Calculated properties

With r2SCAN meta-GGA, we obtain for Cl incorporated on the Te sublattice in cinnabar cadmium(II) telluride (1/12 substitution) (remark: doubtful) a substitution energy of 0.11 eV.

With r2SCAN meta-GGA, we obtain for Zr substituting for Ta in Li2TaBiO6 (R3) (1 in 7) a net spin magnetisation per cell of 1 Bohr magnetons and a maximum local spin moment of 0.059 Bohr magnetons.

With r2SCAN meta-GGA, we obtain for a (100) slab of magnesium zinc selenide MgZn2Se3 (I-4m2, No. 119) (t_film = 6.1 Å) a valence band maximum below the vacuum level of 5.97 eV.

With r2SCAN meta-GGA, we obtain for a (010) slab of NaNiO2 (sodium nickelate) (P2_1/c, No. 14) (t_film = 7.5 Å) a near-Fermi-level density of states (DOS, window half-width ≈ 0.2 eV) of 0.259 states/eV per atom, a spin polarisation near the Fermi level of 99.84 % and a maximum local spin moment of 1.498 Bohr magnetons.

Calculations on the Pt-Cu compound Pt7Cu5 (C2/m, No. 12) with MEAM (force field) (remark: without LO-TO splitting) yield an ω_max(Γ) of 201 cm-1.

With r2SCAN meta-GGA, we obtain for ordered CdS0.75Se0.25 (Pmn2_1, No. 31) a V/N of 26.2 Å³ per atom.

With DFT-LDA, we obtain for Cl substituting for O in Sr2CoO2Br2 (I4/mmm) (1 in 10) (remark: doubtful: it includes the strain energy of another functional's geometry) a substitution energy of 2.57 eV.

Calculations on a neutral Cu vacancy (next to 3 Au and 9 Cu) in AuCu5 (P-62m) (36-atom cell) with DFT (PBEsol) yield a near-Fermi-level density of states (DOS, window half-width ≈ 0.4 eV) of 0.303 states/eV per atom.

Calculations on Heusler ScCu2Al with WC yield a near-Fermi-level density of states (DOS, window half-width ≈ 0.4 eV) of 0.398 states/eV per atom.

Calculations on a (11-20) slab of Mn-Fe-Ni compound MnFeNi2 (R3m, No. 160) (t_film = 3.7 Å) with HSE06 hybrid DFT (remark: doubtful: the result may owe much to the strain of another method's geometry) yield a workfunction of 3.54 eV.

With r2SCAN meta-GGA, we obtain for Br incorporated on the O sublattice (4-fold site) in hexagonal lanthanum(III) oxide (1/27 substitution) a substitution energy of 6.25 eV.

Calculations on the (11-20) surface of ZrTa2SiC4 (P3m1) (6.7 Å film) with r2SCAN meta-GGA yield an electron affinity of 3.48 eV.

With PET-OMat-S (machine-learned potential), we obtain for the (101) surface of Mg4SnSb (P4/mmm) (11.8 Å film) a specific surface energy of 0.36 J/m².

Calculations on the Ti-Rh-Co compound TiRh2Co (C2/m, No. 12) with PET-OMat-S (machine-learned potential) yield a c44 of 147.8 GPa, a ν (Hill average) of 0.263, a vL (polycrystal) of 5.869 km/s, a transverse acoustic velocity vT in polycrystalline form of 3.326 km/s and a θD from elastic constants of 463.6 K.

With HSE06 hybrid DFT, we obtain for a neutral Ar interstitial in cesium aluminum telluride CsAlTe3 (P2_1/c, No. 14) (cell size N_atoms = 40) a theoretical widest gap in the density of states around EF of 2.075 eV and a theoretical occupied-unoccupied gap of 2.075 eV.

With DFT (PBEsol), we obtain for a (10-10) slab of hafnium cobalt germanide Hf2Co3Ge (P6_3/mmc, No. 194) (t_film = 12.9 Å) a workfunction of 4.14 eV.